Crystal & Symmetry & System & Method & Lowest ω_opt(Γ) (< 0 if imaginary) [cm^-1] \\
\hline
AgLiCu2Br4 & I222 & on the lattice of KLiCu2Br4 & HSE06 & -44.72 \\